{"compound": "Cu(NH3)Cl", "space_group": "I213", "method": "r2SCAN+rVV10", "NN N–H separation [Å]": 1.02, "NN Cu–N separation [Å]": 1.88, "NN Cu–Cl separation [Å]": 2.10}
{"compound": "BaTa(BF4)F6", "space_group": "P2/c", "method": "r²SCAN", "NN B–F separation [Å]": 1.39, "NN Ta–F separation [Å]": 1.86, "NN Ba–F separation [Å]": 2.65}
{"compound": "CaCu2V2O8", "space_group": "P21/c", "method": "r²SCAN", "NN V–O separation [Å]": 1.67, "NN Cu–O separation [Å]": 1.90, "NN Ca–O separation [Å]": 2.30}
{"compound": "Cs2Pb2Ti2O7", "space_group": "P-3m1", "method": "r²SCAN", "NN Ti–O separation [Å]": 1.81, "NN Pb–O separation [Å]": 2.20, "NN Cs–O separation [Å]": 3.24}
{"compound": "RbTl2SbO4", "space_group": "Cm", "method": "r²SCAN", "NN Sb–O separation [Å]": 1.87, "NN Tl–O separation [Å]": 2.48, "NN Rb–O separation [Å]": 2.67}
{"compound": "Na3Ho3HfS8", "space_group": "R-3m", "method": "r²SCAN", "NN Hf–S separation [Å]": 2.58, "NN Ho–S separation [Å]": 2.71, "NN Na–S separation [Å]": 2.89}
{"compound": "Sc3Ni8Rh", "space_group": "R3m", "method": "r²SCAN", "dNN(Ni–Ni) [Å]": 2.36, "NN Sc–Ni separation [Å]": 2.67, "NN Ni–Rh separation [Å]": 2.72}
{"compound": "Pd9AuSn2", "space_group": "P4/mmm", "method": "r²SCAN", "NN Pd–Sn separation [Å]": 2.78, "dNN(Pd–Pd) [Å]": 2.81, "NN Pd–Au separation [Å]": 2.82}
{"compound": "ZnCo4O8", "space_group": "C2/m", "method": "r2SCAN+U", "NN Co–O separation [Å]": 1.85, "NN Zn–O separation [Å]": 2.11}
{"compound": "Zn2InTaN4", "space_group": "Pmn21", "method": "r²SCAN", "NN Ta–N separation [Å]": 1.94, "NN Zn–N separation [Å]": 2.03, "NN In–N separation [Å]": 2.14}
{"compound": "RbAgTc2O8", "space_group": "C2/m", "method": "r²SCAN", "NN Tc–O separation [Å]": 1.71, "NN Ag–O separation [Å]": 2.38, "NN Rb–O separation [Å]": 2.82}
{"compound": "Pd5CuAu6", "space_group": "Immm", "method": "r²SCAN", "NN Pd–Au separation [Å]": 2.76, "NN Cu–Au separation [Å]": 2.78}
{"compound": "Yb2Cl3", "space_group": "C2/m", "method": "r2SCAN+rVV10", "NN Yb–Cl separation [Å]": 2.68}
{"compound": "CrPt9Sb2", "space_group": "P4/mmm", "method": "r²SCAN", "NN Cr–Pt separation [Å]": 2.78, "dNN(Pt–Pt) [Å]": 2.78, "NN Pt–Sb separation [Å]": 2.78}
{"compound": "SrCuAl2Si", "space_group": "I4mm", "method": "r²SCAN", "NN Cu–Si separation [Å]": 2.45, "NN Cu–Al separation [Å]": 2.50, "NN Sr–Si separation [Å]": 3.15}
{"compound": "BaYNiS3", "space_group": "Cmcm", "method": "r²SCAN", "NN Ni–S separation [Å]": 2.31, "NN Y–S separation [Å]": 2.69, "NN Ba–S separation [Å]": 3.14}
{"compound": "beta-HgO2", "method": "r2SCAN+rVV10", "dNN(O–O) [Å]": 1.47, "NN Hg–O separation [Å]": 2.09}
{"compound": "CsVAt3", "space_group": "P63/mmc", "method": "r2SCAN+rVV10", "NN V–At separation [Å]": 2.94, "NN Cs–At separation [Å]": 4.15}
{"compound": "Nb2Se2S", "space_group": "P21/m", "method": "r²SCAN", "NN Nb–S separation [Å]": 2.45, "NN Nb–Se separation [Å]": 2.52}
{"compound": "K2TlNbO4", "space_group": "Fmm2", "method": "r²SCAN", "NN Nb–O separation [Å]": 1.84, "NN Tl–O separation [Å]": 2.60, "NN K–O separation [Å]": 2.63}
{"compound": "Ru3Ir7", "space_group": "C2/m", "method": "r²SCAN", "dNN(Ru–Ru) [Å]": 2.66, "NN Ru–Ir separation [Å]": 2.67, "dNN(Ir–Ir) [Å]": 2.69}
{"compound": "Cu2Zn7", "space_group": "P-31m", "method": "r²SCAN", "NN Cu–Zn separation [Å]": 2.61, "dNN(Zn–Zn) [Å]": 2.62}
{"compound": "Y8CAs4S3", "space_group": "R-3m", "method": "r²SCAN", "NN Y–C separation [Å]": 2.65, "NN Y–As separation [Å]": 2.82, "NN Y–S separation [Å]": 2.82}
{"compound": "AcInIO6", "space_group": "P312", "method": "r²SCAN", "NN I–O separation [Å]": 2.01, "NN In–O separation [Å]": 2.17, "NN Ac–O separation [Å]": 2.55}
{"compound": "MnIr3Ga2", "space_group": "Cmmm", "method": "r²SCAN", "NN Ir–Ga separation [Å]": 2.58, "NN Mn–Ir separation [Å]": 2.64}
{"compound": "ScAlWO6", "space_group": "P-31c", "method": "r²SCAN", "NN Al–O separation [Å]": 1.90, "NN W–O separation [Å]": 1.92, "NN Sc–O separation [Å]": 2.14}
{"compound": "Ni2V8O15", "space_group": "C2/c", "method": "r2SCAN+U", "NN V–O separation [Å]": 1.86, "NN Ni–O separation [Å]": 2.01}
{"compound": "BaSrNbWO6", "space_group": "F-43m", "method": "r2SCAN+U", "NN Nb–O separation [Å]": 1.99, "NN W–O separation [Å]": 2.09, "NN Ba–O separation [Å]": 2.88, "NN Sr–O separation [Å]": 2.88}
{"compound": "CsNb6I11", "space_group": "P6322", "method": "r2SCAN+rVV10", "dNN(Nb–Nb) [Å]": 2.77, "NN Nb–I separation [Å]": 2.88, "NN Cs–I separation [Å]": 4.06}
{"compound": "Ti6Si2S", "space_group": "P-62m", "method": "r²SCAN", "NN Ti–S separation [Å]": 2.42, "NN Ti–Si separation [Å]": 2.56}
{"compound": "Na2HPO3", "space_group": "P21/c", "method": "r²SCAN", "NN H–P separation [Å]": 1.41, "NN P–O separation [Å]": 1.52, "NN Na–O separation [Å]": 2.32}
{"compound": "Ba3In8Bi3", "space_group": "Immm", "method": "r2SCAN+rVV10", "dNN(In–In) [Å]": 2.87, "NN In–Bi separation [Å]": 3.09, "NN Ba–Bi separation [Å]": 3.62, "NN Ba–In separation [Å]": 3.70}